Computed values

Sr3PbTi2O9 (strontium lead titanium oxide) (P-3m1) / DFT-r2SCAN / density: 6.059 g/cm³ / mean distance to the nearest neighbour: 2.128 Å / lattice constant a: 5.669 Å / lattice constant c: 6.991 Å / mean distance from the Ti site to its 6 nearest neighbours: 1.956 Å
niobium carbide (P63/mmc) / DFT-r2SCAN / density: 7.754 g/cm³ / mean distance to the nearest neighbour: 2.229 Å / lattice constant a: 3.151 Å / lattice constant c: 15.67 Å / shortest distance from Nb to another atom: 2.219 Å [expt.: NbC (face-centred cubic, Fm-3m): density = 7.85 g/cm³ (theoretical density)]
S7Sn3TeW (Pm) / r2SCAN+rVV10 / density: 5.242 g/cm³ / mean distance to the nearest neighbour: 2.527 Å / lattice constant a: 6.437 Å / lattice constant b: 3.575 Å / lattice constant c: 12.48 Å / β of the conventional cell: 100.2 °
Ba2BiO6P (Fm-3m) / DFT-PBEsol / density: 7.574 g/cm³ / mean distance to the nearest neighbour: 2.031 Å / lattice constant a: 8.121 Å / mean distance from the P site to its 6 nearest neighbours: 1.747 Å
anatase-type zirconia (I41/amd) / DFT-r2SCAN / density: 4.741 g/cm³ / mean distance to the nearest neighbour: 2.074 Å / lattice constant a: 4.015 Å / lattice constant c: 10.71 Å / shortest distance from Zr to another atom: 2.074 Å [expt.: ZrO2 (baddeleyite, P21/c): density = 5.7 g/cm³ (specific gravity)]
ClNPd2 (P-6m2) / rev-vdW-DF2 / density: 6.088 g/cm³ / mean distance to the nearest neighbour: 2.133 Å / lattice constant a: 3.607 Å / lattice constant c: 19.05 Å / mean distance from the Pd site to its first shell of neighbours: 2.066 Å
Ta5Au (C2/m) / DFT-r2SCAN / density: 17.08 g/cm³ / mean distance to the nearest neighbour: 2.838 Å / lattice constant a: 10.26 Å / lattice constant b: 3.468 Å / lattice constant c: 6.352 Å / β of the conventional cell: 108.6 °
Mg3RuPd2InGa2 (Amm2) / DFT-r2SCAN / density: 6.994 g/cm³ / mean distance to the nearest neighbour: 2.644 Å / lattice constant a: 3.217 Å / lattice constant b: 12.75 Å / lattice constant c: 7.424 Å / mean distance from the Ga site to its 4 nearest neighbours: 2.608 Å
WTeO6 (P-3) / DFT-r2SCAN / density: 6.970 g/cm³ / mean distance to the nearest neighbour: 1.905 Å / lattice constant a: 5.064 Å / lattice constant c: 13.11 Å
GeC (R3m) / DFT-HSE06 / density: 5.928 g/cm³ / mean distance to the nearest neighbour: 1.974 Å / lattice constant a: 3.222 Å / lattice constant c: 229.4 Å / mean distance from the Ge site to its 4 nearest neighbours: 1.975 Å
AsB4In2PSb4 (Cm) / DFT-r2SCAN / density: 5.725 g/cm³ / mean distance to the nearest neighbour: 2.236 Å / lattice constant a: 24.86 Å / lattice constant b: 3.405 Å / lattice constant c: 5.951 Å / β of the conventional cell: 94.69 °
V-Co compound V3Co (P63/mmc) / DFT-r2SCAN / density: 6.992 g/cm³ / mean distance to the nearest neighbour: 2.484 Å / lattice constant a: 5.092 Å / lattice constant c: 4.478 Å / mean distance from the V site to its 12 nearest neighbours: 2.617 Å
Li3AgI4 (Amm2) / DFT-HSE06 / density: 3.920 g/cm³ / mean distance to the nearest neighbour: 2.785 Å
BaH3Ra2Sc3Si3 (R3) / DFT-r2SCAN / density: 4.427 g/cm³ / mean distance to the nearest neighbour: 2.354 Å / lattice constant a: 8.039 Å / lattice constant c: 16.32 Å / mean distance from the Sc site to its first shell of neighbours: 1.987 Å
In2Sb2Se3Te3 (P2/m) / r2SCAN+D3(BJ) / density: 6.268 g/cm³ / mean distance to the nearest neighbour: 2.844 Å / lattice constant a: 7.127 Å / lattice constant b: 4.129 Å / lattice constant c: 10.09 Å / β of the conventional cell: 102.9 °
Mn-Zn-Cd compound MnZn4Cd2 (I4/mmm) / DFT-r2SCAN (remark: not the ground state) / density: 7.337 g/cm³ / mean distance to the nearest neighbour: 2.747 Å / lattice constant a: 5.494 Å / lattice constant c: 8.119 Å / mean distance from the Mn site to its 12 nearest neighbours: 2.788 Å
Ni-Au-Ag-Bi compound Ni3Au2AgBi2 (Amm2) / DFT-r2SCAN / density: 12.65 g/cm³ / mean distance to the nearest neighbour: 2.683 Å / lattice constant a: 4.113 Å / lattice constant b: 6.626 Å / lattice constant c: 10.56 Å / mean distance from the Bi site to its 12 nearest neighbours: 2.989 Å
Hf-Ti-Zr-In compound HfTiZr4In4 (P4/m) / DFT-r2SCAN / density: 7.723 g/cm³ / mean distance to the nearest neighbour: 2.864 Å / lattice constant a: 7.581 Å / mean distance from the In site to its 9 nearest neighbours: 2.964 Å
Nb-Rh-Al compound NbRh2Al5 (Cm) / DFT-r2SCAN / density: 6.012 g/cm³ / mean distance to the nearest neighbour: 2.548 Å / lattice constant a: 18.40 Å / lattice constant b: 2.942 Å / lattice constant c: 4.430 Å / β of the conventional cell: 93.11 °
LaSI (R-3m) / rev-vdW-DF2 / density: 4.731 g/cm³ / mean distance to the nearest neighbour: 3.008 Å / lattice constant a: 4.709 Å / lattice constant c: 32.67 Å / mean distance from the La site to its 4 nearest neighbours: 2.839 Å [expt.: LaSI (orthorhombic, Pbca): density = 5.18 g/cm³ (X-ray density)]
Sc-Fe compound Sc2Fe7 (C2/m) / DFT-PBEsol / density: 6.907 g/cm³ / mean distance to the nearest neighbour: 2.474 Å / lattice constant a: 4.752 Å / lattice constant b: 8.191 Å / lattice constant c: 6.127 Å / β of the conventional cell: 104.2 °
Al4NPSb2 (I-42m) / DFT-r2SCAN / density: 3.938 g/cm³ / mean distance to the nearest neighbour: 2.191 Å / lattice constant a: 5.529 Å / lattice constant c: 21.88 Å / mean distance from the N site to its 4 nearest neighbours: 1.970 Å
Ir21B6Sn2 (Fm-3m) / DFT-r2SCAN / density: 18.97 g/cm³ / mean distance to the nearest neighbour: 2.321 Å / lattice constant a: 11.50 Å / mean distance from the Ir site to its first shell of neighbours: 2.370 Å
ZnPbSn2O6 (zinc lead tin oxide) (R3) / DFT-r2SCAN / density: 7.968 g/cm³ / mean distance to the nearest neighbour: 2.101 Å / lattice constant a: 5.539 Å / lattice constant c: 14.26 Å / mean distance from the Pb site to its 3 nearest neighbours: 2.410 Å
Rh-Ir compound Rh3Ir5 (I-4m2) / DFT-r2SCAN (remark: doubtful) / density: 18.71 g/cm³
Sc-Mo-Al-In compound ScMo2AlIn3 (Cmmm), Cmmm-type order, 50% pairs of dissimilar atoms / DFT-r2SCAN / density: 7.543 g/cm³ / mean distance to the nearest neighbour: 2.801 Å / lattice constant a: 5.531 Å / lattice constant b: 9.723 Å / lattice constant c: 9.960 Å
Co-Ni-Cd compound CoNi2Cd (P4/mmm) / DFT-PBEsol / density: 9.591 g/cm³ / mean distance to the nearest neighbour: 2.479 Å / lattice constant a: 2.687 Å / lattice constant c: 6.925 Å / mean distance from the Cd site to its 12 nearest neighbours: 2.725 Å
Ga-Bi compound GaBi5 (C2/c), at a pressure of 6 GPa / rev-vdW-DF2 / density: 11.25 g/cm³ / mean distance to the nearest neighbour: 3.079 Å / mean distance from the Bi site to its first shell of neighbours: 3.228 Å
ScAgSi (scandium silver silicide) (P-62m) / DFT-r2SCAN / density: 5.667 g/cm³ / mean distance to the nearest neighbour: 2.666 Å / lattice constant a: 6.761 Å / lattice constant c: 4.016 Å / mean distance from the Sc site to its 15 nearest neighbours: 3.134 Å
Ag-Ni compound Ag2Ni5 (I4/mmm) / DFT-r2SCAN / density: 9.701 g/cm³ / mean distance to the nearest neighbour: 2.482 Å / lattice constant a: 2.636 Å / lattice constant c: 25.09 Å / mean distance from the Ni site to its first shell of neighbours: 2.568 Å
La-Ru-Mn compound La4RuMn3 (Pmm2) / DFT-PBEsol / density: 7.466 g/cm³ / mean distance to the nearest neighbour: 2.639 Å / lattice constant a: 3.550 Å / lattice constant b: 4.479 Å / lattice constant c: 11.49 Å / mean distance from the Mn site to its 9 nearest neighbours: 2.928 Å
MoFeIrSn (R3m) / DFT-PBEsol / density: 12.73 g/cm³ / mean distance to the nearest neighbour: 2.684 Å / lattice constant a: 4.400 Å / lattice constant c: 10.79 Å / mean distance from the Sn site to its 8 nearest neighbours: 2.696 Å